Simulation summary

HSE run on 4H-germanium carbide, -4.5% uniaxial strain along [0001], other dimensions held finished: mean electron effective mass = 0.32 m_e
GGA-PBEsol run on Sb2SO6 (Ccce), on the lattice of Sb2SeO6 (remark: doubtful) finished: mean electron effective mass = 0.72 m_e
LDA run on CV2 (P-3m1), +1.2% uniaxial strain along [0001] finished: density of states within about 0.2 eV of the Fermi level = 0.579 states/eV per atom, mean Fermi velocity = 2.047 10⁵ m/s
GGA-PBEsol run on Cd4SnTe5 (R-3m) finished: volume = 27.7 Å³/atom
r²SCAN run on AlGa3N3P (R3m), -1% biaxial strain in the (0001) plane finished: volume = 13.0 Å³/atom
GGA-PBEsol run on HfBi2PbO6 (R3) finished: static dielectric constant = 43.0
SG4 run on Be2SrNa2F8 (R-3m) (remark: doubtful: it includes the strain energy of another functional's geometry) finished: formation energy = -3.19 eV/atom
r²SCAN run on TaLiS3 (Pnma), +2% biaxial strain in the (010) plane finished: longest distance from Li to its first shell of neighbours = 2.606 Å
PET-OMat-S (machine-learned potential) run on AlMn3Cr2 (P4/mmm), at 5 GPa finished: volume = 11.2 Å³/atom
HSE run on VTlF8 (Amm2), -1% uniaxial strain along [001] (remark: doubtful) finished: hole mass (harmonic mean over directions) = 0.833 m_e
r²SCAN run on In2B2Al3As7 (R3m), -1% biaxial strain in the (0001) plane finished: reflectance at 589 nm = 32.72 %, refractive index at 589 nm = 3.621, extinction coefficient at 589 nm = 0.419, refractive index at 193 nm = 1.405, extinction coefficient at 193 nm = 2.730
r2SCAN+rVV10 run on TiMnIrNi (P42/mmc) finished: volume = 13.4 Å³/atom
GGA-PBEsol run on BaMnFeP2O8 (R3) (remark: not the ground state; doubtful: two programs disagree under PBEsol) finished: density of states within about 0.4 eV of the Fermi level = 0.338 states/eV per atom, spin polarisation near the Fermi level = -46.43 %, largest spin moment on one atom = 4.398 μB
HSEsol run on CrAg3H6 (C2/m) finished: volume = 9.5 Å³/atom
GGA-PBEsol run on PtSn3S7Te (R3m), +3% uniaxial strain along [0001] finished: computed band gap = 0.44 eV
GGA-PBEsol run on Cu2Ge (P-62m) finished: volume = 13.6 Å³/atom
N12 run on MnGeTe3 (R-3), spins ferromagnetic finished: density of states within about 0.4 eV of the Fermi level = 0.745 states/eV per atom, spin polarisation near the Fermi level = -18.65 %, largest spin moment on one atom = 3.174 μB
GGA-PBEsol run on high-pressure clinoenstatite (magnesium metasilicate) (C2/c), +3.6% shear strain between [001] and [010] (remark: doubtful) finished: hole mass (harmonic mean over directions) = 2.569 m_e
GGA-PBEsol run on ZrHfPb2O6 (P4/mmm) finished: formation energy = -2.58 eV/atom
HSE run on Zn2GaMg (Pmma) finished: density of states within about 0.2 eV of the Fermi level = 0.275 states/eV per atom
HSE run on Al7Mo6 (R-3m), +1% uniaxial strain along [0001] finished: density of states within about 0.4 eV of the Fermi level = 0.434 states/eV per atom
SCAN+rVV10 run on Cu2CdSiS4 (Ama2) finished: density of states within about 0.4 eV of the Fermi level = 0.209 states/eV per atom
r²SCAN run on ScYCs2Se4 (P-3m1), +1.2% biaxial strain in the (11-20) plane finished: volume = 31.5 Å³/atom
r²SCAN run on Nb5Mn2 (I4/mmm) finished: volume = 17.1 Å³/atom